Crystal, Case, Theory, Remark, Total spin moment per cell [Bohr magnetons], Maximum local spin moment [Bohr magnetons]
B-vanadia, "Pt_V, 25% Pt", GGA-PBEsol, doubtful, 0.250, 0.061